Crystal  Space group  System  Method  Remark  Result
Ga2TeSSe  Cc  -  PET-OMat-S (machine-learned potential)  doubtful: the cell and its end members may not have kept one structure  energy of mixing from Ga2S2Se and Ga2Te2Se in the I41md structure -1.645 meV/atom
Nb2RuMo4  #160  -  r2SCAN  -  resistivity at 300 K 31 μΩ cm
Hf2IrNi3  #166  -  PBEsol  -  volume 14 Å³ per atom
HfSn4S6Se4  P3m1  -  rVV10  -  volume 25 Å³ per atom
ScInZnSe3  #63  +2% biaxial strain parallel to (010), zero out-of-plane strain  r2SCAN+rVV10  -  energy relative to the unstrained cell 6.163 meV/atom; mean in-plane stress, positive in tension 1.963 GPa
Y3Rh2In  #123  -  PET-OMAD-S (machine-learned potential)  -  elastic constant C44 40.18 GPa; Poisson's ratio (Hill average) 0.335; longitudinal speed of sound in a polycrystal 4.059 km/s; transverse speed of sound in a polycrystal 2.022 km/s; elastic Debye temperature 243.0 K
Li2Ge  #63  -  HSE06  -  volume 15 Å³ per atom
Nb6CN5  #38  -  PBEsol+DMFT  -  largest lasting moment of a d shell in the paramagnet 0.000 μB; largest instantaneous moment of a d shell 1.632 μB; mass enhancement of the quasiparticles 1.065
PdAl2  #189  -  MACE-MPA-0 (machine-learned potential)  -  elastic constant C44 40.36 GPa; Poisson's ratio (Hill average) 0.345; longitudinal speed of sound in a polycrystal 5.587 km/s; transverse speed of sound in a polycrystal 2.715 km/s; elastic Debye temperature 364.9 K
Ga4PN3  #8  -  r2SCAN  -  volume 13 Å³ per atom
Bi2Sb2S3Te3  #166  -  PET-MAD-S 1.6+D3(BJ) (machine-learned potential)  -  bulk modulus 35 GPa
InAl2N3  #119  ε_biax = +1% in the (001) plane  TASK  -  calculated smallest direct gap 2.765 eV
PtZnAgSb  #216  -  PBEsol  -  density of states within about 0.2 eV of the Fermi level 0.547 states/eV per atom; mean Fermi velocity 5.608 10⁵ m/s
ilmenite ZnSnO3  -  -  r2SCAN-L  -  energy of formation -1.7 eV per atom
SrLaAg2Sb2  #164  -  revTPSS  -  calculated band gap 0.0 eV
TaMnIrNi  Pmmm  -  r2SCAN-L  -  density of states within about 0.2 eV of the Fermi level 0.595 states/eV per atom; mean Fermi velocity 3.792 10⁵ m/s; spin polarisation near the Fermi level -53.63 %; largest spin moment on one atom 2.801 μB
Rh2PtAl3  #123  -  optB86b-vdW  -  density of states within about 0.4 eV of the Fermi level 0.428 states/eV per atom
Sn2Ge5Pb  R3m  -  GFN1-xTB (tight binding)  without LO-TO splitting  top optical phonon 228 cm⁻¹
RbCdAlBr6  #149  -  PBEsol  -  elastic constant C33 14.84 GPa; elastic constant C44 5.69 GPa; Poisson's ratio (Hill average) 0.325; longitudinal speed of sound in a polycrystal 2.470 km/s; transverse speed of sound in a polycrystal 1.257 km/s; elastic Debye temperature 129.3 K
Sc4YAl3N8  #160  -  PBEsol  -  volume 10 Å³ per atom
CaCdZn2Te4  P-4m2  -  PBEsol  -  hole mass (harmonic mean over directions) 0.705 m_e
Cu2HgSnTe4  #121  ε_biax = +2.25% in the (001) plane  r2SCAN  -  lowest optical phonon at the zone centre (negative if imaginary) 36.43 cm⁻¹
Ba3V2O8  #166  ε_biax = -1% in the (0001) plane  TM  -  energy relative to the unstrained cell 1.380 meV/atom; mean in-plane stress, positive in tension -1.278 GPa
Mn2FeIn  #216  -  PET-OMat-S (machine-learned potential)  not the ground state  volume 14 Å³ per atom